Computed values

| Compound | Symmetry | System | Functional | Remark | ²⁹Si principal hyperfine coupling constant (smallest in magnitude) [MHz] | Middle principal silicon-29 HFC value by magnitude [MHz] | Largest-magnitude principal value of the ²⁹Si hyperfine tensor [MHz] |
|---|---|---|---|---|---|---|---|
| c-silicon | - | (Ga_Si–Sn_Si) defect complex, charge 0, spin 1/2, about C3v symmetry, nucleus: Si with 4 Si at 2.35 to 2.36 Å, 3.87 Å from the atom with the most spin, mean of 3 alike | HSE06 | probably depends on the cell's size; the isotropic part lacks core polarization | -1.89 | -2.26 | -14.6 |
| quartz (silica) | P3221 | (C_Si–Sn_Si) defect complex, charge +1, spin 1/2, about C1 symmetry, nucleus: Si with 4 O at 1.61 to 1.62 Å, 3.44 Å from the atom with the most spin | HSE06 | the isotropic part lacks core polarization | 0.84 | 2.27 | 2.37 |
| 4H-silicon carbide | - | Y_Si, 4H polytype, charge 0, spin 1/2, on the quasi-cubic site of Si, about Cs symmetry, nucleus: Si with 4 C at 1.86 to 1.91 Å, 1.88 Å from the atom with the most spin, mean of 3 alike | HSE06 | the isotropic part lacks core polarization | 24.8 | 25.3 | 26.5 |
| beta-silicon nitride | - | (O_N–P_Si) defect complex, charge +1, spin 1/2, on the N site with 3 Si at a mean 1.73 Å, about Cs symmetry, nucleus: Si with 4 N at 1.72 to 1.78 Å, 3.07 Å from the atom with the most spin, mean of 2 alike | HSE06 | this charge is never the stable one; the isotropic part lacks core polarization | -4.72 | -5.21 | -8.30 |